DFT results

With r²SCAN + spin-orbit coupling, we obtain for LiGa2NbO6 (C2/c) a magnitude of the valence-band spin splitting of 0.00 meV, a valence-band spin-splitting coefficient α of 0.00 eV Å, a spin splitting ΔCB of 0.00 meV and a conduction-band spin-splitting coefficient α of 0.00 eV Å.